{"compound": "AuO2", "system": "(001) film, about 7 Å thick, with Sb for the outermost Au", "method": "DFT (PBEsol)", "mean distance to the nearest neighbour [Å]": 2.044, "height between the outermost atoms [Å]": 5.759, "distance from a replaced site to the nearest atom of the rest of the film [Å]": 2.039}
{"compound": "trigonal Ge2SbAuTe5", "space_group": "No. 156", "system": "(11-20) facet, 6.4-Å-thick slab", "method": "DFT (PBEsol)", "mean distance to the nearest neighbour [Å]": 2.716, "distance between the film's outermost nuclei [Å]": 4.325, "shortest distance between two atoms [Å]": 2.603}
{"compound": "hexagonal Cr2SbTe", "space_group": "No. 187", "system": "(11-20) facet, 8.0-Å-thick slab", "method": "DFT (PBEsol)", "mean distance to the nearest neighbour [Å]": 2.660, "distance between the film's outermost nuclei [Å]": 6.395, "shortest distance between two atoms [Å]": 2.628}
{"compound": "tetragonal ThCo2Sn2", "space_group": "No. 129", "system": "(1 0 0) facet, 6.6-Å-thick slab", "method": "DFT (PBEsol)", "mean distance to the nearest neighbour [Å]": 2.553, "distance between the film's outermost nuclei [Å]": 4.846, "shortest distance between two atoms [Å]": 2.384}
{"compound": "orthorhombic Co3Cu2", "space_group": "No. 71", "system": "(0 0 1) facet, 18.2-Å-thick slab", "method": "DFT-LDA", "mean distance to the nearest neighbour [Å]": 2.370, "distance between the film's outermost nuclei [Å]": 16.68, "shortest distance between two atoms [Å]": 2.276}
{"compound": "monoclinic RuNiSi2", "space_group": "No. 4", "system": "(0 0 1) facet, 4.6-Å-thick slab", "method": "DFT (PBEsol)", "mean distance to the nearest neighbour [Å]": 2.352, "distance between the film's outermost nuclei [Å]": 2.954, "shortest distance between two atoms [Å]": 2.315}
{"compound": "rhombohedral ordered Mg0.5Zn0.5O", "space_group": "No. 160", "system": "(11-20) facet, 6.5-Å-thick slab", "method": "DFT (PBE)", "mean distance to the nearest neighbour [Å]": 1.922, "distance between the film's outermost nuclei [Å]": 4.933, "shortest distance between two atoms [Å]": 1.868}
{"compound": "delta′-Ti2N", "space_group": "I41/amd", "system": "(110) surface, 5.8 Å film", "method": "DFT (PBEsol)", "mean distance to the nearest neighbour [Å]": 1.969, "distance between the film's outermost nuclei [Å]": 4.286, "shortest distance between two atoms [Å]": 1.905}
{"compound": "cubic Tl2WCl6", "space_group": "No. 225", "system": "(1 1 1) facet, 17.4-Å-thick slab", "method": "DFT (PBE)", "mean distance to the nearest neighbour [Å]": 2.600, "distance between the film's outermost nuclei [Å]": 14.43, "shortest distance between two atoms [Å]": 2.367}
{"compound": "rhombohedral ordered Zr0.5Ti0.5N", "space_group": "No. 166", "system": "(11-20) facet, 6.2-Å-thick slab", "method": "DFT (PBEsol)", "mean distance to the nearest neighbour [Å]": 2.038, "distance between the film's outermost nuclei [Å]": 4.553, "shortest distance between two atoms [Å]": 1.952}
{"compound": "rhombohedral InGaS3", "space_group": "No. 161", "system": "(11-20) facet, 12.7-Å-thick slab", "method": "r2SCAN meta-GGA", "mean distance to the nearest neighbour [Å]": 2.292, "distance between the film's outermost nuclei [Å]": 13.21, "shortest distance between two atoms [Å]": 2.207}
{"compound": "tetragonal YTiGe", "space_group": "No. 129", "system": "(1 0 0) facet, 8.0-Å-thick slab", "method": "DFT (PBEsol)", "mean distance to the nearest neighbour [Å]": 2.729, "distance between the film's outermost nuclei [Å]": 6.035, "shortest distance between two atoms [Å]": 2.616}